{"formula": "hexagonal MgMoN2", "sg": "P63/mmc, No. 194", "case": "-3% (10-10) biaxial strain", "xc": "AM05", "strain energy per atom [meV per atom]": 33.07, "average in-plane stress (σxx + σyy)/2 (tensile > 0) [GPa]": -19.30}
{"formula": "ScZrSi2As2", "sg": "P4mm", "xc": "optB86b-vdW", "density of electronic states g(E) within roughly 0.2 eV on either side of the Fermi level [states/eV per atom]": 0.520}
{"formula": "orthorhombic V3Cu", "sg": "Cmmm, No. 65", "case": "at 20 gigapascals", "xc": "HSE06 hybrid DFT", "calculated band gap Eg [eV]": 0.0}
{"formula": "Sr2Ge", "sg": "Fm-3m", "xc": "HSE06 hybrid DFT", "calculated band gap Eg [eV]": 0.8}
{"formula": "rhombohedral CdHfN2", "sg": "R-3m, No. 166", "xc": "DFT-LDA", "atomic volume [Å³ per atom]": 12}
{"formula": "orthorhombic Si2Ge3C", "sg": "Imm2, No. 44", "case": "-0.5% (001) biaxial strain", "xc": "HSE06 hybrid DFT", "remark": "without LO-TO splitting", "highest Γ-point phonon frequency [cm^-1]": 674}
{"formula": "rhombohedral Sn2Ge2STe3", "sg": "R3m, No. 160", "xc": "PET-OMat-S (machine-learned potential)", "lowest ω_opt(Γ) (< 0 if imaginary) [cm^-1]": 34.61, "lattice thermal conductivity (κxx + κyy + κzz)/3 at 300 K [W m-1 K-1]": 1.006, "lattice thermal conductivity κ⊥ (normal to c) at 300 K [W m-1 K-1]": 1.183, "κL along the c axis at 300 K [W m-1 K-1]": 0.650, "mean phonon thermal conductivity κph at 300 K, excluding phonon-isotope scattering [W m-1 K-1]": 1.011}
{"formula": "Hf4N", "sg": "Cmmm", "xc": "MACE-MPA-0 (machine-learned potential)", "atomic volume [Å³ per atom]": 19}
{"formula": "Li2HgSiS2Se2", "sg": "C2", "xc": "DD-RSH-CAM+SOC", "calculated band gap Eg [eV]": 2.9}
{"formula": "tetragonal YPt2NiB", "sg": "P4/mmm, No. 123", "xc": "r2SCAN meta-GGA", "remark": "without LO-TO splitting", "highest Γ-point phonon frequency [cm^-1]": 495}
{"formula": "Co4CuAgAl2", "sg": "Cmmm", "xc": "r2SCAN meta-GGA", "remark": "doubtful: the cell and its end members may not have kept one structure", "ΔE_mix vs. I4/mmm Co2CuAl and I4/mmm Co2AgAl [meV per atom]": 12.92}
{"formula": "BaCoRhGe2", "sg": "I-4m2", "xc": "TPSS", "density of electronic states g(E) within roughly 0.2 eV on either side of the Fermi level [states/eV per atom]": 0.331}
{"formula": "cubic Be4TeO3", "sg": "P-43m, No. 215", "xc": "HSE06 hybrid DFT", "remark": "doubtful: it includes the strain energy of another functional's geometry", "ΔE_mix vs. F-43m BeTe and F-43m BeO [meV per atom]": 801.3}
{"formula": "trigonal K3ClI2", "sg": "P-3m1, No. 164", "xc": "TM", "formation energy per atom [eV atom⁻¹]": -1.8}
{"formula": "SnGeSeTe", "sg": "R3m", "case": "-3% biaxial strain in the (0001) plane", "xc": "PET-OMAD-S (machine-learned potential)", "atomic volume [Å³ per atom]": 26}
{"formula": "tetragonal SrCuPtSn2", "sg": "I-4m2, No. 119", "xc": "DFT (PBEsol)", "ρ0λ along c [10⁻¹⁶ Ω m²]": 13.87}